When BeAg₂SiTe₄ [I-4, tetragonal] (temperature: 300) is calculated with PBEsol, the lattice thermal conductivity in its best direction at 300 K by the Boltzmann equation in PBEsol is 2.31 W/(m K), the mean lattice thermal conductivity with one isotope of each element at 300 K by the Boltzmann equation in PBEsol is 2.20 W/(m K), the share of the heat-carrying phonons' scattering that is by four-phonon collisions at 300 K by the Boltzmann equation in PBEsol is 21.1 %, the free path beyond which half of the heat is carried at 300 K by the Boltzmann equation in PBEsol is 61.8 nm, the lattice thermal conductivity along a at 300 K by the Boltzmann equation in PBEsol is 2.31 W/(m K) and the lattice thermal conductivity along b at 300 K by the Boltzmann equation in PBEsol is 2.31 W/(m K).
We ran PBEsol on AlBeCuO₃ [R3m, rhombohedral] (temperature: 300, grain: 20) and found that its lattice thermal conductivity in its best direction at 300 K by the Boltzmann equation in PBEsol is 72.31 W/(m K), its mean lattice thermal conductivity with one isotope of each element at 300 K by the Boltzmann equation in PBEsol is 70.26 W/(m K), its share of the heat-carrying phonons' scattering that is by four-phonon collisions at 300 K by the Boltzmann equation in PBEsol is 7.8 %, its free path beyond which half of the heat is carried at 300 K by the Boltzmann equation in PBEsol is 68.3 nm, its lattice thermal conductivity along a at 300 K by the Boltzmann equation in PBEsol is 72.31 W/(m K) and its lattice thermal conductivity along b at 300 K by the Boltzmann equation in PBEsol is 72.31 W/(m K).